GeSe in non-crystalline form, reaction Ge-Se + H2 → Ge-H + H-Se of one molecule with one Ge-Se bond, at one 2.48 Å bond picked for a low transition state, with the attacked Ge bonded to 2 Se and 2 Ge, and the leaving Se to 2 Ge at an angle of 86° to the bond
functional: r2SCAN+rVV10
remark: a learned potential made the glass; other bonds change too
ZPE correction to ΔE_rxn (relative to the separated gas molecule and glass): 0.13 eV